compound & space group & case & theory & result \\
\hline
CuAu-I ordered In$_{0.5}$Ga$_{0.5}$As & P$\bar{4}$m2 & S$_{\mathrm{As}}$–Zn$_{\mathrm{Ga}}$, an ordered alloy & DFT-HSE06 & binding energy E$_{b}$ for Fermi level at the valence band maximum (> 0 is attractive) 0.53 eV; binding energy E$_{b}$ for Fermi level in the middle of the gap (> 0 is attractive) 0.53 eV; binding energy E$_{b}$ for Fermi level at the conduction band minimum (> 0 is attractive) 0.53 eV; binding energy E$_{b}$ for neutral pair from neutral constituents (> 0 is attractive) 1.15 eV \\
SrZnPF & P4/nmm & (101) surface, ending in Sr over ZnF, from the bulk band edges & DFT-HSE06 & IP 2.91 eV \\
α-cobalt metavanadate(0 1 0) & C2/m & half a layer of CoV$_{2}$O$_{6}$ termination above CoV$_{2}$O$_{6}$, from the bulk band edges & r²SCAN+U & EA 5.10 eV \\
MoTiCrO$_{6}$(2 1 0) & P4$_{2}$nm & 3 O termination above CrTiMo, from the bulk band edges & r²SCAN+U & IP 6.68 eV \\